First-principles data

formula; space group; system; method; remark; result; lab value
sixth intermediate in the aqueous cleavage of the Si-N bond of Si(NH2)F2-NHSiH3 (a cluster model of silicon nitride) by water (helped by H3PO4); -; "3 further explicit waters, etchant at 1 mol/L, associative path; at this point: adduct"; ωB97M-V/SMD//B3LYP-D4; -; "Wiberg bond order between the central Si and the leaving N 0.46; IAO charge on the central Si atom 1.88 e; IAO-derived partial atomic charge on the N being displaced -0.92 e"; -
In-Ga-Zn oxide (amorphous, 2:1:1 metal atomic ratio); -; "O vacancy holding one H (charge 0; as H on metal; the missing O was bonded to 3 In and 1 Zn; nearest metals In at 1.8 Å, Zn at 2.1 Å, In at 2.2 Å, In at 2.4 Å and Ga at 3.3 Å)"; LAK on r2SCAN geometries; "not checked against measurements; a learned potential made the glass; it may ionize in a larger cell; this form is never the stable one in HSE06"; "rms width of the whole ESR spectrum from In, Ga and H hyperfine coupling 258.8 mT; RMS field spread σ_B of the whole In, Ga and H EPR hyperfine pattern about its center of gravity (largest single-nucleus contribution excluded) 172.9 mT; spin delocalization (participation ratio, fraction of the ~170-atom cell) 0.051"; -
an extra O atom in amorphous W36Si14N50; -; in one cell, at the highest saddle of the easiest endless path, with nearby atoms Si 1.80, W 2.03, W 2.13 Å away; r2SCAN meta-GGA; "a learned potential made the glass; no mode is imaginary here, as the unstable one also moves the host"; "vibrational frequency ν_min of O (lowest of 3 modes, fixed host) 201 cm⁻¹; O vibrational frequency (host atoms fixed, middle of three modes) 231 cm⁻¹; wavenumber of the highest of three localised oxygen modes in a rigid host 641 cm⁻¹"; -
wurtzite Al0.67Sc0.33N(0001) capacitor with short-circuited Al(111) electrodes; -; 8 cation planes thick, ordered alloy with zigzag chains of the rarer cation, fcc Al strained to fit the film, abrupt single-domain model, with 1/3 N removed for each outermost cation at its top interface, polarized away from the top interface; r2SCAN+rVV10; "not checked against measurements; an electrode reconstructed in the reference capacitor"; shift in the top-electrode electron injection barrier, referenced to the stoichiometric interface -0.19 eV; -
an O vacancy near the interface of Si4O5N2 on Si(001); -; 0.3 Å into the amorphous Si4O5N2 from interface 1, total charge 0, reaction: Si-Si + H2 → Si-H + H-Si; RPBE; "one path at one site in one model; not checked against measurements"; "initial-state energy relative to the isolated neutral site and gas-phase H2 0.86 eV; apparent activation energy relative to the separated neutral site and gas-phase H2 2.34 eV; energy of the reaction-path end point relative to the neutral site and H2 at infinite separation 0.27 eV"; -
the gas-phase dissociative ionization e⁻ + Ru(allyl)I → Ru(allyl) + I⁺ + 2 e⁻; -; -; B2GP-PLYP-D3(BJ)//ωB97X-D3(BJ); "not checked against measurements; includes a large, rough spin-orbit shift"; 0 K thermochemical threshold energy 13.28 eV; -
amorphous SiO2 with 4.1 Si-CH3 per nm²; -; Al atom (bonded to 3 Cl, and to O of the surface) of intact adsorbed AlCl3, coverage 0.69 per nm²; r2SCAN ΔSCF on r2SCAN+rVV10 geometries; "its lab check passed, but had no case like this; one small patch, and a learned potential made the glass; its calibration, in a metal, may not carry over"; Al 2p3/2 core-electron binding energy (CEBE) from the adsorbate-free substrate's vacuum level on a scale anchored to one measured line 80.12 eV; -
diamond cubic Si; Fd-3m, cubic; point defect Ir_Si; G0W0 from r2SCAN + r2SCAN relaxation energies; "spin-orbit coupling matters here, and is left out; less sure for a partly filled d or f shell; not converged with the cell's size; not checked against measurements"; (+/0) thermodynamic transition level above the valence band edge 0.66 eV; Si (Fd-3m): defect level below the conduction band = 0.62 eV (for Ir, donor, substitutional, DLTS)
gas-phase dissociative electron attachment e⁻ + Co(CO)(NO)(CNMe) → Co(CO)(NO) + CNMe⁻ (as loosely held pieces); -; CNMe: methyl isocyanide; B2GP-PLYP-D3(BJ)//ωB97X-D3(BJ); not checked against measurements; 0 K thermochemical threshold energy 1.86 eV; -
iPr-amd adsorbed on Cu(111); -; iPr-amd: N,N'-diisopropylacetamidinate; RPBE//rev-vdW-DF2; the same calculation in rev-vdW-DF2 missed its lab check; formation energy taking CH4(g), NH3(g) and H2(g) as reference states 9.35 eV; -
am-In2O3; -; O atom (bonded to 3 In at 2.05 to 2.15 Å), pristine structure from quench run 1; LAK on r2SCAN geometries; "such values missed their lab check; a learned potential made the glass"; C_Q (e²qQ/h) of ¹⁷O 4.75 MHz; -
neutral Y atom interacting with a neutral La atom in vacuum; -; lowest state identified, spin-unrestricted SCF; scalar-relativistic r2SCAN; -; expectation value of the total spin-squared operator S² at r = 2.4 Å 0.02; -
a-InGaZnO4 (cooling rate 3 K/ps); -; In atom (bonded to 5 O at 2.07 to 2.21 Å), pristine structure from quench run 5; r2SCAN with semicore states; "such values missed their lab check, which had only other elements; a learned potential made the glass"; ¹¹⁵In C_Q 300 MHz; -
zincblende AlP; -; point defect Cu_i, q = +1, no scattering by free electrons or holes; r2SCAN + T-matrix and Boltzmann transport; "this method missed its lab check on dopants that give free carriers; the defect's scattering is probably a little low"; "defect concentration n_d that lowers κ_L by 10% at 300 K 3.3e+18 per cm³; defect concentration n_d that lowers κ_L by 50% at 300 K 7.6e+19 per cm³"; -
In-Ga-Zn oxide (amorphous, 5:1:6 metal atomic ratio); -; "O atom (bonded to 4 Zn; 3.39 Å from the defect) at an O vacancy holding one H (charge +1; as H on metal; the missing O was bonded to 2 In and 2 Zn; nearest metals Zn at 2.0 Å, In at 2.3 Å, Zn at 2.4 Å, In at 2.5 Å and Zn at 2.9 Å)"; LAK on r2SCAN geometries; "such values missed their lab check; a learned potential made the glass"; C_Q (e²qQ/h) of ¹⁷O 1.69 MHz; -
metathesis reaction BBr3 + SiH2Cl2 → BBr2Cl + SiH2BrCl in the gas phase; -; -; r2SCAN-D4//ωB97X-D3(BJ); not checked against measurements; enthalpy barrier at 298 K with respect to the free reactants on the singlet potential energy surface 106.1 kJ/mol; -
amorphous AlOF (a-AlOF); -; reaction Al(acac)2* + F* + Hacac(g) → Al(acac)3* + HF(g) at a top Al atom (originally bonded to 4 F and 2 O), rebuilt surface structure, A_cell = 1.39 nm²; ωB97M-V//r2SCAN+rVV10; "not checked against measurements; a state may be metastable; crowded by its periodic images; one site of one small amorphous model"; reaction energy of the ligand's uptake 1.57 eV; -
amorphous In-Ga-Zn oxide (In:Ga:Zn = 2:2:1); -; "Ga atom (bonded to 4 O; 2.95 Å from the defect) at interstitial H (charge -1; as a hydroxyl; nearest metals Zn at 2.5 Å, Ga at 2.5 Å, In at 2.8 Å, Zn at 2.8 Å and In at 3.0 Å)"; r2SCAN meta-GGA; "such values missed their lab check; a learned potential made the glass; metals trap two of the electrons, and in HSE06 such forms are almost never as stable as charge +1"; "C_Q(⁷¹Ga) -10.5 MHz; quadrupolar asymmetry parameter η_Q 0.73"; -
amorphous HfO2 with 6.7 OH/nm²; -; reaction O-H* + Ru(EtCp)2 → O-Ru(EtCp)* + EtCpH (Ru(EtCp)2 = bis(ethylcyclopentadienyl)ruthenium), 1.19 nm² periodic slab model; HSE06-D3(BJ)//r2SCAN+rVV10; "r2SCAN+rVV10 missed its lab check on barriers; one patch of a glass that a learned potential made"; apparent activation energy relative to the separated reactants 0.73 eV; -
aqueous conversion of [Sn(C6H4O2)(H2O)2] (distorted seesaw, singlet, ligand bound by 2 phenolic O) to [Sn(C6H4O2)(H2O)] (trigonal pyramidal, singlet, ligand bound by 2 phenolic O); -; "balanced by liquid water; ligand, in any protonation state: catecholate"; r2SCAN-D4/SMD//B3LYP-D4 with no outer waters; not checked against measurements; standard-state Gibbs free energy change (25 °C) -4.6 kJ/mol; -
single-layer MoS2 nanosheet; -; one impact of a neutral 15 eV Ar atom, projectile launched perpendicular to the surface, aimed to miss one top-layer sulfur atom by 1.44 Å and another by 1.89 Å, 0 K target, depths taken from the highest host atom, negative above it; r2SCAN molecular dynamics; one trajectory, not a mean; "total kinetic energy of the slab atoms after 70.3 fs 4.14 eV; total kinetic energy of the slab atoms after 88.2 fs 2.81 eV; total kinetic energy of the slab atoms after 101.4 fs 3.56 eV; total kinetic energy of the slab atoms after 113.9 fs 3.73 eV; total kinetic energy of the slab atoms after 126.2 fs 3.68 eV; total kinetic energy of the slab atoms after 170 fs 4.79 eV"; -
neutral Y atom interacting with a neutral W atom in vacuum; -; lowest-energy state found, zero impact parameter, as a function of c.m. collision energy; scalar-relativistic PBE0; "not checked against measurements; lacks spin-orbit coupling, which matters here"; "distance of closest approach at 1 eV 1.859 Å; distance of closest approach at 3 eV 1.772 Å; distance of closest approach at 10 eV 1.615 Å; distance of closest approach at 30 eV 1.418 Å; distance of closest approach at 100 eV 1.169 Å"; -
a 5-atom Ag cluster on 4H-SiC(0001), with one H on each top Si atom; -; lowest form found, unreacted with the surface; rev-vdW-DF2; "the same calculation in r2SCAN+rVV10 missed its lab check; a cluster changed between flat and heaped in this method; the flat form isn't level"; "per-atom dissociation energy of the supported cluster into isolated adatoms 1.16 eV; E_detach (one atom to an isolated adatom) 1.37 eV; formation energy per atom with respect to bulk metal 1.36 eV; energy released per atom on forming the adsorbed cluster from free gas-phase atoms (positive if exothermic) 1.41 eV; energy to split into supported clusters of 3 and 2 atoms 1.45 eV"; -
selenium adatom on a single layer of InSe in vacuum, with no substrate; -; -; HSE06 hybrid DFT; "the carrier is lower when delocalised; the same atoms are lower as another defect; such values missed their lab check"; "(0/−) thermodynamic transition level above the valence band edge 2.68 eV; (0/−) thermodynamic transition level below the conduction band edge -0.41 eV; ε(0/-1) vs. vacuum -3.76 eV"; -